First-principles data

Formula & System & Functional & Remark & Bond distance of the new Ru-H bond in the final state [Å] \\
\hline
amorphous Si3N4 with 4.3 NH2 and 4.3 NH per nm², carrying the product of N-H* + Ru(C6H6)(chd) → N-Ru(C6H6)(chd·H)* & reaction Ru(C6H6)(chd·H)* + H2 → Ru(chd·H)(H2)* + C6H6 (with the co-reactant's H-H bond parted), 1.16 nm² supercell & r²SCAN+rVV10 & its edge-sharing tetrahedra may be unusually reactive; one patch of a glass that a learned potential made; the precursor's own reaction is doubtful; the slab has a lower form & 1.53 \\
AlN(0001), with NH2 on three in four of the top Al atoms and NH3 on the rest, carrying the product of Ru(tmm)(CO)3 → Ru(tmm)(CO)2* + CO & reaction Ru(tmm)(CO)2* + H2 → Ru(tmm)(CO)(H2)* + CO, 1.00 nm² supercell & r²SCAN+rVV10 & the polar slab has an unscreened field; the precursor's own reaction is doubtful; the reference surface relaxed to a lower form & 1.78 \\
TiN(111), with a full layer of O in the places of the next N, and H on one O in three, carrying the product of O-H* + RuO4 → O* and (RuO4·H)* & reaction RuO3(OH)* + H2 → RuHO3* + H2O, 0.93 nm² cell & r²SCAN+rVV10 & the reference surface relaxed to a lower form & 1.55 \\
amorphous SiO2 with 4.1 OH per nm², carrying the product of O-H* + Ru(EtCp)(dmpd) → O-Ru(EtCp)* + Hdmpd & reaction Ru(EtCp)* + H2 → RuH* + EtCpH, 1.45 nm² supercell & r²SCAN+rVV10 & a structure isn't fully relaxed; one patch of a glass that a learned potential made; the precursor's own reaction is doubtful; the reference surface isn't in its lowest form; the reference surface relaxed to a lower form; the slab has a lower form & 1.56 \\